Computed values

1. tantalum molybdenum oxide TaMoO₄ (Cmmm), (100)-oriented surface, 13.9 Å thick: r²SCAN work function Φ 4.30 eV
2. ZrAu2Ga (Fm-3m): GGA-PBEsol Fermi velocity averaged over the Fermi surface 7.181 10⁵ m/s, second-order elastic constant C11 142.5 GPa, second-order elastic constant C12 146.1 GPa, second-order elastic constant C44 31.65 GPa
3. Cs₂GeCl₄Br₂ (I4/mmm), (100)-oriented surface, 11.1 Å thick: HSE EA 4.31 eV
4. Cd2HgS3 (Imm2): Stillinger-Weber (force field) volume per atom 24.9 Å3/atom
5. ScNiAl₂ intermetallic (Cmcm), (001)-oriented surface, 16.6 Å thick: SevenNet-0 (machine-learned potential) specific surface energy 1.52 J/m²
6. CaIrO3-type MgSiO₃, Mg-site Cr (CrMg), substituted fraction x = 1/12: r²SCAN energy of substitution 3.24 eV
7. Zr2MnRh, (110) film, about 11 Å thick, with Ti for the outermost Mn: HSE theoretical bandgap energy 0.00 eV
8. Sc₄PdNi₂Zn intermetallic (R3̄m), (101̄0)-oriented surface, 5.2 Å thick: r²SCAN average nearest-neighbor distance 2.581 angstrom, distance between the top and bottom atomic planes of the slab 4.158 angstrom, separation of the closest pair of atoms 2.490 angstrom
9. WGeAs (C2/m), (010)-oriented surface, 9.8 Å thick: PET-OMAD-S (machine-learned potential) specific surface energy 1.82 J/m²
10. Y₂Pd₂Al intermetallic (P4/mbm): SevenNet-0 (machine-learned potential) incompressibility 86 GPa
11. LaSn (Cmcm), (001) surface, 11.0 Å film: r2SCAN+SOC DOS within ~0.2 eV of E_F 0.789 states/eV per atom
12. Pu₂Ni₂In intermetallic (P4/mbm), (100)-oriented surface, 14.2 Å thick: GGA-PBEsol (remark: not the ground state) average nearest-neighbor distance 2.617 angstrom, distance between the top and bottom atomic planes of the slab 12.90 angstrom, separation of the closest pair of atoms 2.422 angstrom
13. V₂Ru intermetallic (Cmcm), (001)-oriented surface, 10.5 Å thick: MS1 (remark: doubtful: it includes the strain energy of another functional's geometry) specific surface energy 3.05 J/m²
14. CaIrGaAl intermetallic (C2/m), (001)-oriented surface, 14.2 Å thick: HSE work function Φ 3.86 eV
15. Ca₃Ag₂Zn intermetallic (Cmmm): GGA-PBEsol DOS within ~0.4 eV of E_F 0.704 states/eV per atom
16. In₈PAs₆Sb (Cm), neutral As vacancy (VAs) (site 2 of 6), 32 atoms per supercell, pure elements as reference: BEEF-vdW (remark: doubtful: it includes the strain energy of another functional's geometry) E_form 1.76 eV
17. ZrTaC (C2/m), (110) surface, 6.1 Å film: AM05 (remark: doubtful: it includes the strain energy of another functional's geometry) specific surface energy 3.02 J/m²
18. YFe2GeP (I4mm), S substituting for P, 1 in 5: PET-MAD-S 1.6 (machine-learned potential) energy of substitution 0.32 eV
19. ordered PtS₀.₅Se₁.₅, neutral antisite Pt on the Se sublattice (PtSe) (site 1 of 2) in a sheet, 24-site supercell: r²SCAN (remark: doubtful) EA 4.52 eV
20. indium titanium oxide In₂Ti₂O₇ (C2/m), O-site H (HO) (2-fold site), substituted fraction x = 1/21: GGA-PBEsol (remark: doubtful: the moment doesn't fit the electron count, so bands are partly filled on this k-mesh) total magnetic moment per cell 0.842 Bohr magnetons, maximum atom-resolved spin moment 0.244 Bohr magnetons
21. TaPt intermetallic (Cmcm), (110)-oriented surface, 5.4 Å thick: GGA-PBEsol work function Φ 4.26 eV
22. BaTeSe₂ (C2/c), (001)-oriented surface, 14.4 Å thick: PET-OMat-S (machine-learned potential) specific surface energy 0.16 J/m²
23. vanadium copper germanide V₁₂CuGe₃ (Pmmm), neutral vanadium vacancy (Vac_V) (site 3 of 5), 32 atoms per supercell, pure elements as reference: HSE (remark: doubtful: it includes the strain energy of another functional's geometry) E_form 2.16 eV
24. VRuGa (I4mm), (110) surface, 10.6 Å film: GGA-PBEsol work function Φ 4.75 eV
25. Ta2Co2Al (P4/mbm), (100) surface, 10.2 Å film: SevenNet-0 (machine-learned potential) specific surface energy 2.10 J/m²
26. CrNi₂Rh intermetallic (P4/mmm): OFR2 DOS within ~0.4 eV of E_F 1.199 states/eV per atom, spin polarization near E_F 48.73 %, maximum atom-resolved spin moment 2.184 Bohr magnetons
27. nickel tungsten oxide NiWO₄ (C2/m), Ni-site Ga (GaNi) (site 2 of 2), substituted fraction x = 1/4: LDA+U total magnetic moment per cell 5 Bohr magnetons, maximum atom-resolved spin moment 1.644 Bohr magnetons
28. strontium zinc phosphide SrZn₂P₂ (P3̄m1), (112̄0)-oriented surface, 8.1 Å thick: HSE EA 2.35 eV
29. lead tin telluride PbSn₂Te₃ (Immm), (010)-oriented surface, 12.7 Å thick: HISS+SOC (remark: doubtful: it includes the strain energy of another functional's geometry) specific surface energy 0.13 J/m²
30. Cd₃Zn₂S₃Te₂ (Cm), Cd-site Ga (GaCd) (site 3 of 3), substituted fraction x = 1/9: LAK (remark: doubtful: the moment doesn't fit the electron count, so bands are partly filled on this k-mesh) total magnetic moment per cell 0.778 Bohr magnetons, maximum atom-resolved spin moment 0.231 Bohr magnetons
31. Ir2Rh (Immm), (001) surface, 8.1 Å film: HISS (remark: doubtful: it includes the strain energy of another functional's geometry) specific surface energy 3.66 J/m²
32. SrHN (Cmcm): SevenNet-0 (machine-learned potential) volume per atom 15.5 Å3/atom